DFT results

## CuNbO3 (space group P2_1/c), (100) in-plane biaxial strain of +1.6%, no out-of-plane cell relaxation
MACE-MPA-0 (machine-learned potential) results
strain-induced change in total energy: 5.458 meV per atom
half-trace of the in-plane stress tensor (compression negative): 4.457 GPa

## Ti3MnPd4 (space group P4/mmm), (001) biaxial strain, ε = -2.4%
DFT-PBEsol results
mean atomic volume: 14.3 Å^3/atom

## Co6Fe3Al2In (space group Immm), -2.25% uniaxial strain along [100]
GAM results
electronic DOS in a window of about ±0.4 eV centered on the Fermi energy: 0.558 states/eV per atom
spin polarization ratio near the Fermi energy: -32.49 %
largest atomic spin magnetic moment: 2.913 Bohr magnetons

## C4H8I4Sn (space group P-42_1c), 4.5 GPa
DD-RSH-CAM results
calculated VBM–CBM gap: 4.94 eV

## YHBrI (space group P-3m1)
evGW0@r2SCAN results
calculated VBM–CBM gap: 5.06 eV

## L12 Fe3Ga (space group Pm-3m)
revTPSS results
formation energy per atom: -0.19 eV/atom

## CsKSF6 (space group P312), on the lattice of CsKSeF6
DFT-HSE06 results
strong optical absorption onset E_onset at 10 μm⁻¹: 5.321 eV
reflectivity at 589 nm: 3.874 %
real refractive index (589 nm): 1.490
589 nm extinction coefficient: 0.000
real refractive index (193 nm): 0.927
193 nm extinction coefficient: 0.007

## LaHBrI (space group P-3m1), cell parameters taken from YHBrI
MS-B86bl results
calculated VBM–CBM gap: 3.02 eV

## Ce2S2Te (space group P-3m1)
DFT-PBEsol results
calculated VBM–CBM gap: 0.00 eV

## Mg2FeH6 (space group Fm-3m)
DFT (LDA) results
strong optical absorption onset E_onset at 10 μm⁻¹: 3.141 eV
reflectivity at 589 nm: 21.57 %
real refractive index (589 nm): 2.735
589 nm extinction coefficient: 0.002
real refractive index (193 nm): 2.751
193 nm extinction coefficient: 1.378

## RbLiZnTe2 (space group I-4m2)
DFT-HSE06 results
calculated direct band gap: 2.540 eV

## TiWN (space group P4/nmm)
HSE03 results
remark: without LO-TO splitting
highest phonon wavenumber at q = 0 (without LO–TO splitting): 661 1/cm

## Rb2WBr2I4 (space group I4/mmm)
WC results
remark: doubtful: a missing or small moment may come from starting with too little spin, or none
electronic DOS in a window of about ±0.2 eV centered on the Fermi energy: 1.183 states/eV per atom

## aluminum tetraoxycarbide (Al4CO4) (space group Cmc2_1), (001) biaxial strain, ε = +2%
DFT-HSE06 results
remark: doubtful
hole eff. mass (directional harmonic avg.): 2.184 m₀

## CrPd2Zn6 (space group C2/m), cell parameters taken from CrPd2Au6
DFT-PBEsol results
average nearest-neighbor distance: 2.708 Å
mean distance between the zinc site and the 12 closest atoms: 2.852 Å

## InSc4N5 (space group I4/m), -0.75% biaxial strain in the (001) plane
DFT-r2SCAN results
electron effective mass m*: 0.51 m₀